compound; symmetry; theory; remark; result; experiment
GaCdCrF₆; No. 149; LDA+U; doubtful: it relaxed to a cell whose proportions differ from the given one's by over 8%; "elastic stiffness coefficient c33 30.64 GPa; elastic stiffness coefficient c44 13.71 GPa; max. atomic spin moment m_s 2.538 Bohr magnetons; Poisson's ratio ν_H in the Hill approximation 0.377; polycrystalline longitudinal sound velocity 3.589 km s⁻¹; transverse wave speed c_T in a polycrystalline solid 1.594 km s⁻¹"; -
Y₂La₃Mg; No. 123; DFT-PBEsol; -; "elastic stiffness coefficient c33 41.64 GPa; elastic stiffness coefficient c44 29.40 GPa; unscreened plasma energy averaged over polarisation directions 3.400 eV; ab-plane unscreened plasma frequency 3.732 eV; c-axis Drude plasma frequency 2.610 eV; direction-averaged ρλ 15.34 10⁻¹⁶ Ω m²"; -
AlLaLi₂O₄; No. 121; DFT (LDA); -; "elastic stiffness coefficient c33 168.6 GPa; elastic stiffness coefficient c44 53.00 GPa; Poisson's ratio ν_H in the Hill approximation 0.309; polycrystalline longitudinal sound velocity 6.747 km s⁻¹; transverse wave speed c_T in a polycrystalline solid 3.549 km s⁻¹; elastic Debye temperature θ_D 534.9 K"; -
Sn₃S₄Te₂; No. 164; rVV10; -; "elastic stiffness coefficient c33 34.59 GPa; elastic stiffness coefficient c44 7.57 GPa; Poisson's ratio ν_H in the Hill approximation 0.317"; -
AuIrHf₄; No. 123; DFT-PBEsol; -; "elastic stiffness coefficient c33 192.4 GPa; elastic stiffness coefficient c44 91.13 GPa; Poisson's ratio ν_H in the Hill approximation 0.332; polycrystalline longitudinal sound velocity 3.866 km s⁻¹; transverse wave speed c_T in a polycrystalline solid 1.938 km s⁻¹; elastic Debye temperature θ_D 242.2 K"; -
Mo₂WTiSi₈; No. 123; DFT-HSE06; -; "elastic stiffness coefficient c33 460.0 GPa; elastic stiffness coefficient c44 213.0 GPa; Poisson's ratio ν_H in the Hill approximation 0.174; polycrystalline longitudinal sound velocity 8.116 km s⁻¹; transverse wave speed c_T in a polycrystalline solid 5.098 km s⁻¹; elastic Debye temperature θ_D 703.2 K"; -
Ca₂SrNSb; No. 123; DFT-PBEsol; -; "elastic stiffness coefficient c33 127.0 GPa; elastic stiffness coefficient c44 42.22 GPa; Poisson's ratio ν_H in the Hill approximation 0.174; polycrystalline longitudinal sound velocity 5.375 km s⁻¹; transverse wave speed c_T in a polycrystalline solid 3.377 km s⁻¹; elastic Debye temperature θ_D 384.6 K"; -
Zn₂AuYGe; No. 107; DFT-PBEsol; -; "elastic stiffness coefficient c33 169.6 GPa; elastic stiffness coefficient c44 44.17 GPa; unscreened plasma energy averaged over polarisation directions 4.452 eV; ab-plane unscreened plasma frequency 4.896 eV; c-axis Drude plasma frequency 3.397 eV; direction-averaged ρλ 17.27 10⁻¹⁶ Ω m²"; -
Y₂AsO₂; No. 139; DFT-PBEsol; -; "elastic stiffness coefficient c33 140.8 GPa; elastic stiffness coefficient c44 13.92 GPa; Poisson's ratio ν_H in the Hill approximation 0.327; polycrystalline longitudinal sound velocity 4.843 km s⁻¹; transverse wave speed c_T in a polycrystalline solid 2.455 km s⁻¹; elastic Debye temperature θ_D 314.4 K"; -
strontium monoxide; No. 194; DFT-r2SCAN; -; "elastic stiffness coefficient c33 163.2 GPa; elastic stiffness coefficient c44 44.63 GPa; Poisson's ratio ν_H in the Hill approximation 0.346"; SrO (Fm-3m): Poisson's ratio = 0.21
HfTa2S5Se; P3m1; rVV10; -; "elastic stiffness coefficient c33 50.28 GPa; elastic stiffness coefficient c44 13.22 GPa; Poisson's ratio ν_H in the Hill approximation 0.237"; -
ZnHgMgSe₃; No. 156; DFT-PBEsol; -; "elastic stiffness coefficient c33 87.27 GPa; elastic stiffness coefficient c44 14.72 GPa; Poisson's ratio ν_H in the Hill approximation 0.354; polycrystalline longitudinal sound velocity 3.657 km s⁻¹; transverse wave speed c_T in a polycrystalline solid 1.739 km s⁻¹; elastic Debye temperature θ_D 197.3 K"; -
Al₃Pd₂CuZr₃; No. 189; DFT-PBEsol; -; "elastic stiffness coefficient c33 146.5 GPa; elastic stiffness coefficient c44 90.09 GPa; Poisson's ratio ν_H in the Hill approximation 0.344; polycrystalline longitudinal sound velocity 5.508 km s⁻¹; transverse wave speed c_T in a polycrystalline solid 2.686 km s⁻¹; elastic Debye temperature θ_D 349.5 K"; -
YIn2S3; P-3m1; DFT-r2SCAN; -; "elastic stiffness coefficient c33 82.24 GPa; elastic stiffness coefficient c44 16.93 GPa; Poisson's ratio ν_H in the Hill approximation 0.310; polycrystalline longitudinal sound velocity 4.054 km s⁻¹; transverse wave speed c_T in a polycrystalline solid 2.127 km s⁻¹; elastic Debye temperature θ_D 243.2 K"; -
Al₄IrSrSi₂; No. 123; DFT-PBEsol; -; "elastic stiffness coefficient c33 165.9 GPa; elastic stiffness coefficient c44 61.12 GPa; Poisson's ratio ν_H in the Hill approximation 0.260; polycrystalline longitudinal sound velocity 5.852 km s⁻¹; transverse wave speed c_T in a polycrystalline solid 3.335 km s⁻¹; elastic Debye temperature θ_D 419.1 K"; -
silicon sesquitelluride; No. 162; rVV10; -; "elastic stiffness coefficient c33 36.84 GPa; elastic stiffness coefficient c44 7.14 GPa; highest Gamma-point phonon wavenumber of the calculated cell 457.9 cm-1; Poisson's ratio ν_H in the Hill approximation 0.323"; -
TaSi2C3; P63mc; DFT-HSE06; -; "elastic stiffness coefficient c33 489.8 GPa; elastic stiffness coefficient c44 68.28 GPa; Poisson's ratio ν_H in the Hill approximation 0.273; polycrystalline longitudinal sound velocity 7.631 km s⁻¹; transverse wave speed c_T in a polycrystalline solid 4.261 km s⁻¹; elastic Debye temperature θ_D 624.5 K"; -
AlInEuGe₂; No. 156; DFT-r2SCAN; -; "elastic stiffness coefficient c33 85.66 GPa; elastic stiffness coefficient c44 33.16 GPa; max. atomic spin moment m_s 6.864 Bohr magnetons; Poisson's ratio ν_H in the Hill approximation 0.245; polycrystalline longitudinal sound velocity 4.097 km s⁻¹; transverse wave speed c_T in a polycrystalline solid 2.380 km s⁻¹"; -
InZn₂Y₃; No. 123; DFT-HSE06; -; "elastic stiffness coefficient c33 92.45 GPa; elastic stiffness coefficient c44 55.02 GPa; Poisson's ratio ν_H in the Hill approximation 0.234; polycrystalline longitudinal sound velocity 4.419 km s⁻¹; transverse wave speed c_T in a polycrystalline solid 2.602 km s⁻¹; elastic Debye temperature θ_D 296.6 K"; -
ordered Pb₂CdSe₂.₅Te₀.₅; No. 164; DFT-PBEsol; -; "elastic stiffness coefficient c33 82.20 GPa; elastic stiffness coefficient c44 34.81 GPa; Poisson's ratio ν_H in the Hill approximation 0.300; polycrystalline longitudinal sound velocity 3.375 km s⁻¹; transverse wave speed c_T in a polycrystalline solid 1.803 km s⁻¹; elastic Debye temperature θ_D 199.8 K"; -
SnCuLa; No. 186; DFT-r2SCAN; doubtful: this method may have relaxed the cell to another structure than the given one; "elastic stiffness coefficient c33 86.56 GPa; elastic stiffness coefficient c44 45.16 GPa"; -
AlPtRhTi; No. 119; DFT-HSE06; -; "elastic stiffness coefficient c33 355.1 GPa; elastic stiffness coefficient c44 97.20 GPa; Poisson's ratio ν_H in the Hill approximation 0.305; polycrystalline longitudinal sound velocity 5.705 km s⁻¹; transverse wave speed c_T in a polycrystalline solid 3.021 km s⁻¹; elastic Debye temperature θ_D 413.9 K"; -
Al₃CoTa₂; No. 166; DFT-PBEsol; -; "elastic stiffness coefficient c33 352.6 GPa; elastic stiffness coefficient c44 122.8 GPa; unscreened plasma energy averaged over polarisation directions 3.565 eV; ab-plane unscreened plasma frequency 3.510 eV; c-axis Drude plasma frequency 3.674 eV; direction-averaged ρλ 12.79 10⁻¹⁶ Ω m²"; -
YZrB4; P6/mmm; HSE12; -; "elastic stiffness coefficient c33 426.3 GPa; elastic stiffness coefficient c44 224.5 GPa; Poisson's ratio ν_H in the Hill approximation 0.113; polycrystalline longitudinal sound velocity 9.470 km s⁻¹; transverse wave speed c_T in a polycrystalline solid 6.257 km s⁻¹; elastic Debye temperature θ_D 917.0 K"; -
RuLu₂Ca; No. 123; DFT-PBEsol; -; "elastic stiffness coefficient c33 66.29 GPa; elastic stiffness coefficient c44 24.54 GPa; unscreened plasma energy averaged over polarisation directions 3.150 eV; ab-plane unscreened plasma frequency 2.724 eV; c-axis Drude plasma frequency 3.865 eV; direction-averaged ρλ 22.59 10⁻¹⁶ Ω m²"; -
Sc2ZrZnN; P4/mmm; DFT-PBEsol; -; "elastic stiffness coefficient c33 311.4 GPa; elastic stiffness coefficient c44 83.11 GPa; unscreened plasma energy averaged over polarisation directions 3.184 eV; ab-plane unscreened plasma frequency 2.729 eV; c-axis Drude plasma frequency 3.938 eV; direction-averaged ρλ 20.33 10⁻¹⁶ Ω m²"; -
CuAuLi₂Te₂; No. 187; DFT-PBEsol; -; "elastic stiffness coefficient c33 32.07 GPa; elastic stiffness coefficient c44 2.97 GPa; Poisson's ratio ν_H in the Hill approximation 0.415"; -
Ga₄AgRu₂; No. 139; DFT-PBEsol; -; "elastic stiffness coefficient c33 254.3 GPa; elastic stiffness coefficient c44 75.58 GPa; Poisson's ratio ν_H in the Hill approximation 0.350"; -
Sc₂PBi; No. 194; HISS; -; "elastic stiffness coefficient c33 151.8 GPa; elastic stiffness coefficient c44 71.09 GPa; Poisson's ratio ν_H in the Hill approximation 0.242"; -
RhMnSrP₂; No. 119; DFT-r2SCAN; -; "elastic stiffness coefficient c33 92.54 GPa; elastic stiffness coefficient c44 39.13 GPa; Poisson's ratio ν_H in the Hill approximation 0.259; polycrystalline longitudinal sound velocity 5.301 km s⁻¹; transverse wave speed c_T in a polycrystalline solid 3.023 km s⁻¹; elastic Debye temperature θ_D 383.8 K"; -
ordered Sn₀.₂₅Ge₀.₃₇₅Si₀.₃₇₅; No. 160; DFT-PBEsol; -; "elastic stiffness coefficient c33 140.0 GPa; elastic stiffness coefficient c44 37.90 GPa; Poisson's ratio ν_H in the Hill approximation 0.243; empirically estimated Vickers hardness 6.167 GPa; polycrystalline longitudinal sound velocity 5.125 km s⁻¹; transverse wave speed c_T in a polycrystalline solid 2.987 km s⁻¹"; -
Pb₄NiIr; No. 123; DFT-PBEsol; -; "elastic stiffness coefficient c33 139.5 GPa; elastic stiffness coefficient c44 15.86 GPa; Poisson's ratio ν_H in the Hill approximation 0.371; polycrystalline longitudinal sound velocity 3.010 km s⁻¹; transverse wave speed c_T in a polycrystalline solid 1.363 km s⁻¹; elastic Debye temperature θ_D 160.1 K"; -